Relaxed structures from a DFT study of the Ga vacancy at the perfect screw dislocation in GaAs (F-43m)

They can include metastable forms and reference structures, such as a clean host or a free molecule. Learned potentials proposed many of the starting structures, and made any amorphous part.

The defect in the dipole's cell (As288Ga287, charge +3), relaxed in r2SCAN:
575
Lattice="21.2493 -19.6576 2.0034 20.655 19.6576 -2.0062 0 0 16.0337" pbc="T T T"
Ga 30.107 10.235 -0.976
As 13.84 9.341 -0.751
As 27.778 9.46 -0.762
Ga 13.836 6.883 -0.68
As 25.453 6.197 -0.568
Ga 16.155 10.169 -0.602
Ga 23.116 10.269 -0.569
As 16.159 12.627 -0.563
Ga 25.43 13.559 -0.594
As 18.503 6.126 -0.51
Ga 20.808 6.972 -0.492
As 20.805 9.425 -0.532
As 23.113 12.722 -0.505
Ga 18.469 13.472 -0.471
Ga 18.528 3.674 -0.364
As 18.445 15.927 -0.318
Ga 20.747 16.784 -0.288
Ga 40.73 0.404 0.048
As 20.662 19.232 -0.014
Ga 5.792 0.478 0.117
Ga 29.888 0.595 0.265
As 25.663 -3.678 0.388
Ga 14.125 -2.957 0.382
Ga 27.955 -2.837 0.43
As 5.69 2.917 0.389
Ga 36.006 3.623 0.427
As 33.689 2.737 0.589
Ga 8.006 3.686 0.624
As 11.856 -3.885 0.694
As 8.01 6.153 0.737
As 30.403 -6.985 0.835
Ga 11.815 -6.299 0.771
Ga 31.289 6.965 0.895
As 10.335 9.39 0.984
As 31.294 9.414 0.979
As 9.462 -6.971 1.118
Ga 10.33 6.924 1.064
Ga 32.74 -6.282 1.153
As 32.77 -3.798 1.176
Ga 28.923 3.819 1.237
As 28.949 6.241 1.205
Ga 12.665 10.157 1.214
As 12.725 2.781 1.329
Ga 26.61 10.286 1.282
As 15.013 6.092 1.371
Ga 24.285 7.013 1.445
As 17.321 9.379 1.423
As 24.291 9.463 1.418
As 26.617 12.743 1.36
Ga 14.992 13.426 1.43
Ga 7.043 -2.771 1.53
Ga 15.025 3.632 1.517
As 21.98 6.164 1.52
Ga 17.325 6.923 1.472
Ga 19.633 10.219 1.474
As 19.625 12.674 1.529
Ga 21.935 13.517 1.525
As 4.74 -3.642 1.589
Ga 35.064 -2.963 1.607
As 26.645 2.921 1.558
As 10.714 -0.571 1.66
As 19.7 2.853 1.678
Ga 21.992 3.713 1.66
As 21.899 15.968 1.69
Ga 12.947 0.366 1.918
Ga 26.601 0.471 1.872
As 17.498 -0.454 2.028
As 34.841 -0.514 1.986
As 24.35 -0.393 1.995
Ga 2.289 0.437 2.013
Ga 19.783 0.409 1.979
As 6.957 -0.337 2.101
Ga 37.22 0.37 2.051
As 20.012 -16.806 2.298
Ga 22.32 -15.955 2.313
As 22.197 -3.691 2.293
Ga 17.569 -2.904 2.278
Ga 24.491 -2.833 2.334
As 22.287 -13.502 2.447
As 19.926 -6.987 2.444
As 15.271 -3.754 2.405
As 37.174 2.813 2.387
Ga 4.541 3.727 2.412
Ga 17.639 -12.737 2.491
Ga 24.6 -12.671 2.521
As 17.625 -10.283 2.542
As 24.59 -10.211 2.55
Ga 19.94 -9.443 2.494
Ga 15.283 -6.206 2.54
Ga 22.234 -6.146 2.45
As 15.317 -13.579 2.588
As 26.893 -6.924 2.604
As 29.193 -3.668 2.584
Ga 10.615 -2.916 2.612
Ga 26.903 -9.386 2.682
As 9.176 3.007 2.725
Ga 32.489 3.623 2.683
Ga 12.971 -9.474 2.757
As 12.972 -7.028 2.773
Ga 29.225 -6.172 2.783
As 32.468 6.085 2.822
As 30.267 0.467 2.876
Ga 30.114 10.255 3.033
Ga 9.077 0.602 3.071
As 11.522 6.103 3.136
As 33.923 -7.039 3.199
Ga 8.291 -6.099 3.186
Ga 31.53 -3.359 3.153
As 30.134 2.907 3.161
Ga 11.523 3.633 3.231
Ga 27.765 7.03 3.243
Ga 13.837 6.912 3.334
As 13.831 9.378 3.265
As 27.784 9.474 3.256
As 8.317 -3.632 3.364
As 25.46 6.2 3.438
Ga 16.152 10.186 3.411
Ga 23.115 10.26 3.439
Ga 25.428 13.546 3.409
Ga 25.461 3.753 3.543
As 18.498 6.116 3.499
Ga 20.805 6.965 3.515
As 20.804 9.418 3.476
As 16.144 12.645 3.454
As 23.112 12.712 3.501
Ga 18.457 13.483 3.541
As 36.24 -3.772 3.584
As 16.213 2.811 3.581
Ga 18.518 3.662 3.645
Ga 38.543 -2.909 3.708
Ga 3.547 -2.836 3.654
As 23.173 2.895 3.679
As 18.425 15.938 3.704
Ga 20.73 16.792 3.729
As 28.009 -0.298 3.806
As 38.456 -0.458 3.981
As 3.386 -0.398 4.001
As 20.966 -0.421 4.002
Ga 16.262 0.373 3.97
Ga 40.757 0.407 4.018
Ga 23.236 0.452 3.968
As 20.632 19.24 4.012
As 13.937 -0.484 4.07
Ga 5.655 0.435 4.082
Ga 34.105 0.487 4.161
As 23.486 -16.772 4.293
Ga 18.844 -15.995 4.333
As 18.741 -3.727 4.295
Ga 21.037 -2.871 4.267
Ga 18.765 -6.181 4.442
As 25.727 -3.61 4.387
Ga 14.08 -2.927 4.39
As 5.712 2.904 4.399
As 18.807 -13.54 4.474
As 25.766 -13.475 4.532
Ga 21.125 -12.694 4.46
As 21.113 -10.236 4.5
Ga 23.43 -9.395 4.538
As 16.456 -7.024 4.528
As 23.425 -6.93 4.477
Ga 28.046 -2.758 4.488
Ga 36.017 3.643 4.452
Ga 14.148 -12.768 4.634
Ga 16.461 -9.478 4.563
Ga 25.741 -6.087 4.57
As 33.653 2.828 4.637
Ga 28.08 -12.661 4.702
As 14.145 -10.318 4.709
As 28.079 -10.203 4.709
As 11.747 -3.663 4.679
Ga 8 3.828 4.684
Ga 11.763 -6.145 4.772
As 7.99 6.253 4.759
Ga 30.406 -9.434 4.936
As 30.409 -6.964 4.853
Ga 31.293 6.95 4.888
As 10.337 9.417 4.992
As 31.294 9.403 4.975
As 9.454 -6.945 5.134
Ga 10.335 6.951 5.069
Ga 32.744 -6.227 5.159
As 32.75 -3.746 5.249
As 28.97 6.171 5.181
Ga 12.652 10.212 5.228
Ga 28.929 3.724 5.261
Ga 26.603 10.285 5.294
As 12.718 2.731 5.367
As 15.01 6.073 5.373
Ga 24.284 7.006 5.449
As 17.321 9.377 5.427
As 24.289 9.455 5.426
As 26.603 12.734 5.375
Ga 14.975 13.458 5.449
Ga 7.063 -2.814 5.504
Ga 15.022 3.607 5.532
As 21.98 6.163 5.527
Ga 17.321 6.918 5.479
Ga 19.634 10.219 5.479
As 19.629 12.676 5.532
Ga 21.941 13.521 5.529
As 4.748 -3.66 5.589
Ga 35.085 -2.941 5.574
As 26.635 2.941 5.564
Ga 9.041 0.55 5.676
As 19.703 2.853 5.679
Ga 21.995 3.714 5.657
As 21.912 15.975 5.689
Ga 19.784 0.406 5.948
Ga 26.777 0.52 5.851
As 17.505 -0.46 5.971
As 6.833 -0.394 6.031
As 24.481 -0.378 5.966
Ga 37.386 0.376 6.047
As 35.117 -0.513 6.072
Ga 12.849 0.325 6.133
Ga 2.279 0.437 6.06
As 20.013 -16.806 6.302
Ga 22.321 -15.957 6.315
As 22.224 -3.676 6.302
Ga 17.564 -2.907 6.27
Ga 24.526 -2.823 6.339
As 15.267 -3.761 6.384
As 37.199 2.813 6.394
Ga 4.536 3.726 6.392
As 22.294 -13.502 6.453
Ga 17.643 -12.73 6.502
Ga 24.607 -12.662 6.529
Ga 19.946 -9.435 6.504
As 19.936 -6.978 6.456
Ga 15.283 -6.212 6.532
Ga 22.248 -6.135 6.459
As 15.317 -13.563 6.608
As 17.629 -10.275 6.555
As 24.597 -10.204 6.557
As 26.913 -6.916 6.61
As 29.253 -3.619 6.604
Ga 12.968 -9.477 6.727
Ga 26.914 -9.384 6.684
As 12.964 -7.026 6.717
As 9.171 2.865 6.656
Ga 29.23 -6.099 6.787
Ga 10.611 -3.018 6.826
As 31.814 -0.457 6.825
Ga 32.473 3.691 6.794
As 32.473 6.138 6.842
Ga 30.109 10.232 7.038
As 10.697 -0.594 7.085
As 11.506 6.1 7.134
As 33.895 -6.97 7.235
Ga 8.27 -6.109 7.208
Ga 31.543 -2.834 7.184
Ga 11.479 3.635 7.203
Ga 27.777 6.998 7.233
As 13.834 9.361 7.247
As 27.784 9.446 7.25
As 30.115 3.017 7.267
Ga 13.832 6.898 7.326
As 8.273 -3.654 7.404
As 25.461 6.194 7.443
Ga 16.15 10.183 7.412
Ga 23.119 10.266 7.446
Ga 25.431 13.556 7.423
As 18.506 6.126 7.506
Ga 20.811 6.971 7.522
As 20.807 9.424 7.484
As 16.148 12.641 7.451
As 23.114 12.719 7.511
Ga 18.46 13.478 7.544
As 36.19 -3.743 7.613
Ga 29.937 0.649 7.608
As 16.238 2.814 7.593
Ga 18.531 3.675 7.648
Ga 25.448 3.752 7.57
Ga 38.503 -2.903 7.73
Ga 3.563 -2.828 7.654
As 23.165 2.891 7.68
As 18.433 15.932 7.698
Ga 20.737 16.786 7.727
Ga 23.257 0.447 7.934
As 3.485 -0.385 8.012
As 20.96 -0.415 7.986
As 27.817 -0.373 8.002
Ga 16.426 0.379 7.967
Ga 33.755 0.371 8.045
As 20.657 19.233 8.002
As 14.188 -0.508 8.054
As 38.438 -0.457 8.057
Ga 40.73 0.406 8.059
Ga 5.79 0.478 8.133
As 23.477 -16.769 8.304
Ga 18.85 -15.981 8.34
As 18.733 -3.716 8.297
Ga 21.033 -2.863 8.265
Ga 18.761 -6.171 8.447
As 25.708 -3.648 8.409
Ga 14.124 -2.957 8.397
As 5.69 2.918 8.405
As 18.815 -13.532 8.481
As 25.768 -13.474 8.542
Ga 21.13 -12.693 8.464
As 21.115 -10.238 8.506
Ga 23.429 -9.402 8.546
As 16.449 -7.008 8.536
As 23.419 -6.943 8.487
Ga 28.021 -2.823 8.503
Ga 36.016 3.643 8.455
Ga 16.459 -9.462 8.572
Ga 25.732 -6.112 8.575
As 33.7 2.787 8.638
Ga 8.005 3.688 8.639
Ga 14.151 -12.725 8.653
Ga 28.075 -12.637 8.745
As 14.134 -10.271 8.717
As 28.078 -10.182 8.732
As 11.856 -3.886 8.709
Ga 11.815 -6.3 8.787
As 8.01 6.156 8.75
Ga 30.407 -9.414 8.947
As 30.406 -6.938 8.855
Ga 31.295 6.967 8.918
As 10.335 9.395 8.993
As 31.294 9.416 8.995
As 9.463 -6.974 9.133
Ga 10.329 6.93 9.076
Ga 32.707 -6.124 9.204
As 28.951 6.239 9.228
Ga 12.663 10.169 9.212
As 32.685 -3.63 9.292
As 12.725 2.78 9.343
Ga 28.875 3.818 9.287
Ga 26.616 10.274 9.298
As 15.013 6.091 9.374
As 17.32 9.382 9.433
As 24.294 9.458 9.432
As 26.62 12.734 9.375
Ga 14.981 13.447 9.445
Ga 7.042 -2.772 9.547
Ga 15.025 3.632 9.527
As 21.983 6.161 9.533
Ga 17.324 6.925 9.484
Ga 24.288 7.008 9.458
Ga 19.632 10.22 9.487
As 19.623 12.674 9.541
Ga 21.934 13.516 9.539
As 4.74 -3.644 9.606
Ga 35.017 -2.914 9.626
As 26.611 2.951 9.593
As 10.713 -0.572 9.677
As 19.703 2.853 9.688
Ga 21.995 3.71 9.669
As 21.896 15.968 9.702
Ga 12.947 0.365 9.933
Ga 26.614 0.525 9.919
As 17.507 -0.453 10.034
As 34.894 -0.469 10.032
As 24.374 -0.391 10.002
Ga 2.284 0.436 10.029
Ga 19.796 0.408 9.975
As 6.955 -0.338 10.118
Ga 37.224 0.388 10.072
As 20.009 -16.803 10.314
Ga 22.318 -15.953 10.328
As 22.202 -3.686 10.306
Ga 17.572 -2.903 10.288
Ga 24.499 -2.838 10.345
As 15.273 -3.752 10.418
As 37.182 2.828 10.413
Ga 4.538 3.723 10.426
As 22.288 -13.499 10.463
Ga 17.646 -12.727 10.509
Ga 24.601 -12.667 10.536
Ga 19.944 -9.438 10.509
As 19.929 -6.982 10.459
Ga 22.238 -6.143 10.463
As 15.326 -13.563 10.607
As 17.629 -10.275 10.558
As 24.595 -10.207 10.566
As 26.908 -6.91 10.626
Ga 15.285 -6.204 10.554
As 29.248 -3.626 10.647
Ga 10.614 -2.917 10.629
Ga 26.907 -9.372 10.699
As 9.175 3.005 10.74
Ga 12.973 -9.472 10.773
As 12.973 -7.026 10.788
Ga 29.236 -6.118 10.805
Ga 32.535 3.655 10.751
As 32.479 6.109 10.85
Ga 9.075 0.6 11.087
As 11.521 6.1 11.147
Ga 30.114 10.253 11.053
As 33.92 -7.031 11.19
Ga 8.291 -6.103 11.202
As 30.148 3.01 11.215
Ga 11.523 3.631 11.244
Ga 13.84 6.902 11.339
Ga 27.767 7.02 11.276
As 13.837 9.363 11.259
As 27.785 9.467 11.278
As 8.317 -3.634 11.38
Ga 31.539 -2.941 11.373
Ga 16.151 10.184 11.422
Ga 25.428 13.543 11.422
As 18.497 6.115 11.512
As 25.454 6.207 11.462
Ga 20.805 6.962 11.529
As 20.803 9.416 11.489
Ga 23.115 10.258 11.453
As 16.148 12.644 11.459
As 23.112 12.71 11.515
As 36.222 -3.752 11.593
As 16.212 2.812 11.594
Ga 25.437 3.767 11.596
Ga 18.459 13.482 11.554
Ga 38.527 -2.903 11.723
Ga 3.545 -2.837 11.669
As 23.158 2.895 11.698
Ga 18.518 3.66 11.657
As 18.427 15.938 11.711
Ga 20.731 16.791 11.742
Ga 29.833 0.755 11.893
As 38.46 -0.452 11.999
As 3.382 -0.399 12.017
As 20.952 -0.424 12.005
As 27.755 -0.392 11.985
Ga 16.266 0.373 11.979
Ga 40.756 0.406 12.038
Ga 23.217 0.45 11.969
As 20.631 19.238 12.032
As 13.941 -0.484 12.083
Ga 5.652 0.432 12.099
Ga 33.912 0.416 12.166
As 23.482 -16.774 12.308
As 18.735 -3.727 12.308
Ga 21.029 -2.873 12.277
Ga 18.844 -15.989 12.351
As 25.669 -3.657 12.421
Ga 14.081 -2.927 12.404
As 5.709 2.9 12.415
As 18.809 -13.536 12.492
As 25.762 -13.48 12.547
Ga 21.124 -12.697 12.476
As 21.107 -10.241 12.516
As 16.455 -7.02 12.544
As 23.404 -6.95 12.495
Ga 18.763 -6.18 12.456
Ga 27.978 -2.856 12.522
Ga 36.017 3.657 12.477
Ga 16.465 -9.472 12.58
Ga 23.421 -9.409 12.553
Ga 25.715 -6.123 12.586
As 31.696 -0.594 12.561
Ga 14.158 -12.753 12.657
Ga 28.076 -12.668 12.717
As 14.149 -10.307 12.727
As 28.075 -10.213 12.723
As 11.748 -3.664 12.695
As 33.698 2.819 12.677
Ga 7.998 3.821 12.699
Ga 11.763 -6.146 12.788
As 7.986 6.244 12.774
Ga 30.402 -9.448 12.948
As 30.41 -6.986 12.864
Ga 31.293 6.948 12.918
As 10.339 9.395 13.004
As 31.291 9.402 12.998
Ga 10.332 6.935 13.084
As 9.454 -6.946 13.152
Ga 32.761 -6.318 13.187
As 28.962 6.178 13.237
Ga 12.672 10.141 13.245
As 32.812 -3.889 13.273
Ga 26.6 10.288 13.311
As 12.718 2.73 13.383
Ga 28.905 3.734 13.351
As 15.008 6.072 13.388
As 17.321 9.373 13.439
As 24.285 9.46 13.445
As 26.602 12.737 13.391
Ga 7.062 -2.815 13.52
Ga 15.023 3.606 13.548
As 21.975 6.163 13.544
Ga 17.321 6.914 13.493
Ga 24.277 7.011 13.475
Ga 19.634 10.217 13.494
As 19.63 12.674 13.546
Ga 14.992 13.433 13.465
Ga 21.943 13.52 13.544
As 4.748 -3.662 13.603
Ga 35.084 -2.955 13.616
As 26.606 2.93 13.601
Ga 9.04 0.548 13.692
As 19.696 2.853 13.697
Ga 21.987 3.713 13.683
As 21.913 15.974 13.703
Ga 26.599 0.501 13.94
As 17.499 -0.46 13.986
As 35.141 -0.507 14.02
As 6.832 -0.396 14.047
As 24.352 -0.396 14.019
Ga 19.777 0.406 13.961
Ga 12.853 0.324 14.148
Ga 2.277 0.435 14.079
Ga 37.389 0.385 14.065
As 20.014 -16.806 14.319
Ga 22.319 -15.961 14.332
As 22.187 -3.692 14.323
Ga 17.561 -2.908 14.286
As 15.264 -3.761 14.401
Ga 24.478 -2.84 14.363
As 37.208 2.817 14.411
Ga 4.534 3.72 14.41
As 22.29 -13.508 14.47
Ga 17.646 -12.724 14.52
Ga 24.601 -12.674 14.546
Ga 19.942 -9.439 14.521
As 19.924 -6.984 14.474
Ga 22.231 -6.148 14.476
As 15.327 -13.553 14.629
As 17.628 -10.272 14.573
As 24.585 -10.22 14.573
As 26.889 -6.953 14.626
Ga 15.281 -6.213 14.55
As 29.212 -3.707 14.62
Ga 12.966 -9.478 14.747
Ga 26.903 -9.413 14.7
As 12.963 -7.027 14.736
As 9.17 2.862 14.674
Ga 29.21 -6.173 14.799
Ga 10.613 -3.019 14.843
Ga 32.449 3.659 14.791
As 32.465 6.113 14.865
As 31.664 -0.658 15.09
As 10.699 -0.594 15.1
As 33.937 -7.067 15.232
Ga 8.27 -6.108 15.225
Ga 31.545 -3.097 15.16
Ga 11.479 3.631 15.222
As 11.507 6.095 15.154
As 30.122 2.872 15.302
Ga 27.762 7.017 15.263
As 8.274 -3.654 15.421
As 36.223 -3.764 15.626
As 16.235 2.816 15.614
Ga 25.443 3.753 15.612
Ga 38.525 -2.911 15.746
Ga 3.565 -2.828 15.669
As 23.155 2.893 15.707
Ga 33.822 0.329 15.945
As 3.486 -0.386 16.029
As 20.914 -0.421 16.019
As 27.733 -0.413 15.967
Ga 16.427 0.381 15.987
Ga 23.192 0.448 15.984
As 14.189 -0.507 16.073
As 38.437 -0.464 16.069
As 23.475 -16.772 16.322
As 18.719 -3.722 16.319
Ga 21.015 -2.869 16.291
Ga 18.856 -15.982 16.358
As 18.815 -13.534 16.499
Ga 21.127 -12.698 16.482
As 21.108 -10.245 16.524
As 23.402 -6.958 16.504
Ga 18.753 -6.176 16.467
As 25.763 -13.482 16.56
Ga 16.454 -9.468 16.591
Ga 23.42 -9.413 16.563
As 16.442 -7.014 16.556
Ga 25.712 -6.136 16.586
Ga 14.143 -12.737 16.668
As 14.129 -10.28 16.736
As 28.071 -10.201 16.75
Ga 28.071 -12.652 16.763
Ga 30.405 -9.454 16.963
